First-principles data

Crystal, Case, Method, Remark, Result
Ru(0001) (clean surface), "C atom (bonded to H, 2 C and Ru, and to Ru of the surface; one of 2 alike) of intact adsorbed Ru(EtCp)2, areal coverage of 0.99 per square nanometer", PBEsol ΔSCF on r2SCAN+rVV10 geometries, "not checked against measurements; at best metastable, as a reacted form is lower", "C 1s BE shift from Ru(EtCp)2 vapor (reference atom: C bonded to H, 2 C and Ru, with heavy neighbors at 1.43, 1.43 and 2.18 Å), with the work function of the surface before adsorption added 0.23 eV"
amorphous SiO2 with 4.1 OH per nm², "C atom (in a molecule with no bond to the surface; bonded to 3 H and C; C-C 1.53 Å; one of 2 alike) of intact adsorbed Zr(NEtMe)4, coverage 0.69 per nm²", HSE06 ΔSCF on r2SCAN+rVV10 geometries, "not checked against measurements; one small patch, and a learned potential made the glass; the surface is metastable, as it has a lower form; at best metastable, as a reacted form is lower", core-level C 1s binding-energy shift (relative to C bonded to 3 H and C in gaseous Zr(NEtMe)4) 0.55 eV
"hydroxylated monoclinic HfO2(-111), with 2.3 terminal OH and 2.3 bridging OH per nm²", "C atom (in C6H15HfN2; bonded to H, N, C and Hf) of the adsorbed product of the step O-Hf(NEtMe)3* → O-Hf(NEtMe)(NMeCHMe)* + HNEtMe (earlier: Hf(NEtMe)4 binds at O-H and loses NEtMe as HNEtMe), coverage 0.76 per nm²", r2SCAN ΔSCF on r2SCAN+rVV10 geometries, not checked against measurements; the product may have lower forms, "C 1s binding energy shift relative to C bonded to 2 H, N and C in gas-phase Hf(NEtMe)4 -2.15 eV; initial-state part of the C 1s shift (relative to C bonded to 2 H, N and C in gaseous Hf(NEtMe)4) -0.43 eV; final-state (screening) part of the C 1s shift (relative to C bonded to 2 H, N and C in gaseous Hf(NEtMe)4) -1.72 eV"
Mo(110) (clean surface), "C atom (bonded to H and 2 C, and to Mo of the surface; C-C 1.44 to 1.47 Å, C-surface Mo 2.46 Å) of intact adsorbed thiophene, areal coverage of 0.89 per square nanometer", r2SCAN ΔSCF on r2SCAN+rVV10 geometries, "not checked against measurements; at best metastable, as a reacted form is lower", "core-level C 1s binding-energy shift (relative to C bonded to H and 2 C in gaseous thiophene, after adding the adsorbate-free surface's work function) -1.22 eV; initial-state part of the C 1s shift (relative to C bonded to H and 2 C in gaseous thiophene, after adding the adsorbate-free surface's work function) 1.89 eV; final-state (screening) part of the C 1s shift (relative to C bonded to H and 2 C in gaseous thiophene, after adding the adsorbate-free surface's work function) -3.11 eV"